DFT results

BiTiRuO₆ (P312) by r²SCAN → shear modulus μ 67 GPa, modulus of elasticity in tension 174 GPa
Ca2BiO2(AsO4) (Cmc21) by r²SCAN → formation energy -2.31 eV per atom